First-principles data

[r²SCAN] SrCrTeO6 (space group P312): formation enthalpy = -2.06 eV/atom
[r²SCAN] Li3SbS4 (space group Pmn21), (120) surface: surface energy γ = 0.26 J/m^2
[r2SCAN+rVV10] NbWSe4 (space group Pm): exfoliation energy (E_exf) = 24.11 meV/Å²
[r2SCAN+rVV10] Na4Ba3As4 (space group Immm): ρ = 4.41 g cm⁻³, E_compound − E_competing phases = -6 meV per atom, crystal binding energy relative to isolated atoms = 3.12 eV/atom
[r²SCAN] Ti4NiBi2 (space group I4/mcm): elongation of the equilibrium crystal shape = 1.62, Wulff shape flatness = 1, Wulff area fraction of the main facet family = 68 %, Wulff-shape surface energy Σγ_hkl A_hkl/ΣA_hkl = 0.989 J/m^2, formation energy of a 5 nm nanoparticle = -0.171 eV/atom
[r2SCAN+rVV10] NdGa6 (space group P4/nbm): elongation of the equilibrium crystal shape = 1.25, Wulff shape flatness = 1, Wulff area fraction of the main facet family = 48 %, Wulff-shape surface energy Σγ_hkl A_hkl/ΣA_hkl = 1.02 J/m^2, formation energy of a 5 nm nanoparticle = -0.242 eV/atom, sphericity of the Wulff shape = 0.95
[the study of a defect (r2SCAN+rVV10, against HSE06's band edges)] SiTeS (space group P21/c), Al_i: defect formation enthalpy at mid-gap EF under the growth conditions most favourable to the defect = 2.67 eV, energy to form the interstitial from its elemental reservoir at a mid-gap Fermi level = 1.04 eV
[r²SCAN] Ba2Zr2O5 (space group P4/mmm): formation enthalpy = -3.24 eV/atom
[r2SCAN+rVV10] ScSeS (space group C2/m): net magnetic moment μ = 0.00 Bohr magnetons per atom
[r²SCAN] Pd4Au3 (space group R-3m): atomic volume = 16.1 Å³ per atom
[r²SCAN] Ba4Cu2Sc2O9 (space group Fmmm): net magnetic moment μ = 0.00 Bohr magnetons per atom
[r²SCAN] Ca3Al2O6 (space group I4/mmm): formation enthalpy = -3.25 eV/atom [experiment: Ca3Al2O6 (Pa-3): formation enthalpy = -3561 kJ/mol (298 K)]